Simulation summary

At the PBE0-D3(BJ)//ωB97X-D3(BJ) level, the gas-phase dissociative electron attachment e⁻ + AlMe2(OAc) → AlMe2⁻ + OAc (remark: not checked against measurements) shows a 0 K thermochemical threshold energy of 4.94 eV.

At the DFT-HSE06 level, an Ar_{i} center in GaN (remark: the carriers may be the host's own; a lower state may be missing; this method missed its lab check on levels) shows an emission FWHM at room temperature for electron capture in charge state +1 of 0.67 eV.